α-cristobalite SiO2(101) with 4.9 single silanols per nm², band of the skeletal bend at SiH bonded to two N and O (mixed with the skeletal bend at N bonded to two C, Hf and Si; one mode per cell) at the reacting site after the step Hf-O-H* + SiH(NMe2)3 → Hf-O-SiH(NMe2)2* + HNMe2 (earlier: HfCl4 binds at O-H and loses Cl as HCl, then H2O replaces the grafted group's Cl with OH, releasing HCl (three times)), 1.6 nm² cell / rev-vdW-DF2 (remark: such values missed their lab check in r2SCAN+rVV10; the product may have lower forms) / harmonic wavenumber 459 cm-1
vacancy-compensated Ba-doped Pca2₁ Hf0.5Zr0.5O2, Ba on 6.25% of cation sites and vacancies on 3.12% of O sites, (001) film at +2% biaxial strain, one quasi-random Hf15Zr15Ba2O62 cell, uniform polarization reversal with oxygen crossing the cation planes, through Pbcm / DFT (LDA) (remark: not checked against measurements) / switching barrier 123.8 meV per formula unit / energy of the reversed state relative to the start, with the dopants left in place 0.3 meV per formula unit / spontaneous polarization (half the charge switched along c) 62.2 μC/cm²
wet-etch scission of the Si-Si bond SiH(OH)-SiH2 within the amorphous-silicon model ring SiH(OH)(SiH2)5 by HF2⁻, 3 further explicit waters, etchant at 1 mol/L, associative path / PBE0-D3(BJ)/SMD//B3LYP-D4 (remark: this method missed its lab check) / Gibbs energy barrier at 25 °C (largest rise from the reactants or any minimum reached first) 58.1 kJ/mol / log10 of the Eyring rate per bond in s⁻¹ (25 °C, 1 mol/L of etchant) 2.6
Si [Fd-3m], Ag on Si's site at the Lomer edge dislocation, Burgers vector 1/2⟨110⟩, line along ⟨110⟩, glide plane (001), core structure: 5/7 ring, one defect per 15.4 Å of line / DFT-r2SCAN (remark: this method missed its lab check; may be much too strong, as the cell's other dislocations add to the shear; the crystal between the cell's cores is strongly sheared) / binding energy to the dislocation (positive if they attract, Fermi level at mid-gap, charge -1 at the core and 0 in the bulk) 1.34 eV / binding energy to the dislocation (positive if they attract, charge 0) 1.16 eV / binding energy to the dislocation (positive if they attract, charge -1) 1.50 eV
interstitial H in amorphous In-Hf-Zn oxide (In:Hf:Zn = 3:1:2), 145-atom sample no. 5, Fermi level at the conduction band minimum, against ½H2 / HSE06 (relaxed in HSE06) (remark: a learned potential made the glass; the activation energy is too high, to judge by measurements on In-Ga-Zn oxides) / lowest formation energy plus long-range migration barrier (charge +1) 0.58 eV
TiBr3Cl + HCl → TiBr2Cl2 + HBr (gas-phase protonolysis) / transition-state theory with Eckart tunneling on ωB97M-V//ωB97X-D3(BJ) (remark: this method missed its lab check on rates) / log10 of the rate constant in cm³ molecule⁻¹ s⁻¹ (100 °C, high-pressure limit) -21.5 / log10 of the rate constant in cm³ molecule⁻¹ s⁻¹ (200 °C, high-pressure limit) -19.6 / log10 of the rate constant in cm³ molecule⁻¹ s⁻¹ (300 °C, high-pressure limit) -18.3 / log10 of the rate constant in cm³ molecule⁻¹ s⁻¹ (400 °C, high-pressure limit) -17.3
4H-SiC [P63mc], Al on C's site, on the quasi-cubic site of C, net spin 1 μB at charge +2 and 2 μB at charge +1, in a metastable form at charge +1 / DD-r2SCAN (remark: the same atoms are lower as another defect; the spin is unsure; such values missed their lab check) / vertical emission energy if radiative (electron capture at charge +2) 1.30 eV / vertical photoionization energy (electron release from charge +1) 3.03 eV / vertical emission energy if radiative (hole capture at charge +1) 0.47 eV / vertical photoionization energy (hole release from charge +2) 2.20 eV
gas-phase protolysis WH2Cp2 + (CH3)2NNH2 → WH(CH3N(CH3)NH)Cp2 + H2 / transition-state theory with Eckart tunneling on ωB97M-V//ωB97X-D3(BJ) (remark: this method missed its lab check on rates) / log10 of the rate constant in cm³ molecule⁻¹ s⁻¹ (100 °C, high-pressure limit) -52.7 / log10 of the rate constant in cm³ molecule⁻¹ s⁻¹ (200 °C, high-pressure limit) -44.8 / log10 of the rate constant in cm³ molecule⁻¹ s⁻¹ (300 °C, high-pressure limit) -39.6 / log10 of the rate constant in cm³ molecule⁻¹ s⁻¹ (400 °C, high-pressure limit) -35.9